Calculated properties

[r²SCAN] MgNiIn4 [I4/mcm], (310) surface, no spin: specific surface energy = 0.65 J/m^2
[RPBE] Na15Ge4 [I-43d], (110) surface (remark: on the first side of (110), N next to Na, H to Ge): E_ads(dissociated NH3, adjacent fragments, RPBE) = -0.24 eV
[r²SCAN] Rb2GeTe3O12 [R-3m]: volume per atom = 13.9 A^3/atom
[r²SCANh] Pb8Zr7MoO24 [Pm-3m]: E_f = -2.53 eV per atom
[r²SCAN] Ra3Bi2O8 [R-3m], (11-20) surface: specific surface energy = 0.66 J/m^2
[r²SCAN+U] BaLa8CoSi6O26 [P3]: volume per atom = 13.8 A^3/atom
[GGA-PBEsol] ZrCo2Si2(104) [I4/mmm], nonmagnetic calculation: specific surface energy = 2.38 J/m^2
[r²SCAN] W2Si [Fddd]: shear modulus μ = 162 GPa, Young's modulus E = 413 GPa
[r²SCAN] BeGa2S4 [I-42m]: electronic dielectric permittivity εel (r2SCAN meta-GGA) = 5.50
[r²SCAN+rVV10] Hg4BeSe5 [I-4]: bulk modulus B0 = 58 GPa
[r²SCAN+U] Y7Mn8SbTe8O48 [P-1]: theoretical density = 5.50 g/cc, signed distance to the hull of all other phases (positive above) = 22 meV per atom
[r²SCAN] Sc32MnSb31 [Im-3m]: theoretical density = 5.78 g/cc, signed distance to the hull of all other phases (positive above) = 418 meV per atom, cohesive energy = 3.97 eV per atom, density of states at the Fermi level = 1.00 per eV per atom
[r²SCAN] Cu2NiSnO4 [P2/m]: largest atomic magnetic moment = 1.63 Bohr magnetons, Js = 0.00 T, energy change from FM to the most stable non-FM ordering = -6 meV per magnetic atom
[r²SCAN+rVV10] anti-CdCl2-type Cs2O: shear modulus μ = 6 GPa, Young's modulus E = 16 GPa
[optB86b-vdW] HfTe3(001) [P21/m]: WF = 5.02 eV
[r²SCAN] Sc7Al8TiF48 [R-3] (remark: the magnetic order is undecided): largest atomic magnetic moment = 0.72 Bohr magnetons, Js = 0.01 T, energy change from FM to the most stable non-FM ordering = 0.0 meV per magnetic atom